Calculations on ScMnPt₆ (#123) with r²SCAN yield an E_f of -0.81 eV atom⁻¹. With r²SCAN, we obtain for Y₄Sn₂N (#139) an elastic stiffness C11 of 152 GPa, an elastic stiffness C12 of 29.9 GPa, an elastic stiffness C13 of 54.5 GPa, an elastic stiffness C33 of 125 GPa, an elastic stiffness C44 of 30.7 GPa and an elastic stiffness C66 of 59.2 GPa. Calculations on C₅H₅NIBr (#2) with r²SCAN+rVV10 yield a hole mass mh at 14 degrees from [101] of 6.1 m_0, a hole mass mh at 23 degrees from [11−1] of 6.6 m_0 and a hole mass mh at 24 degrees from [1−1−1] of 30 m_0. Calculations on Ba3Se4I2 (C2/c) with r²SCAN+rVV10 yield a K/G of 2.39, a longitudinal wave velocity of 3.07 km/s, a S-wave velocity VS of 1.59 km/s, a vm of 1.78 km/s, a Debye temperature of 161 K and a minimum lattice thermal conductivity of 0.32 W/mK. Calculations on Y6SiTe3S2 (C2/m) with r²SCAN+rVV10 yield an EF-referenced center of mass of the occupied Te 5p partial DOS of -4.04 eV, an occupation n_3p per S atom of 4.6 and an EF-referenced center of mass of the occupied S 3p partial DOS of -5.38 eV. With r²SCAN, we obtain for LaY₃Al₂ (#26) an occupation n_5d per La atom of 2.5, an EF-referenced center of mass of the occupied La 5d partial DOS of -1.34 eV, an occupation n_4f per La atom of 0.1, an EF-referenced center of mass of the occupied La 4f partial DOS of -0.82 eV, an occupation n_4d per Y atom of 2.0 and an EF-referenced center of mass of the occupied Y 4d partial DOS of -1.39 eV. With HSE, we obtain for K₂LiMnBr₅ (#36) a largest unsigned sphere-projected magnetic moment among manganese sites of 4.42 μ_B. With r²SCAN, we obtain for Zn2GaAl4 (R-3m) an Im ε_inter at ħω = 3 eV of 7.9 and an Im ε_inter at ħω = 5 eV of 1.3.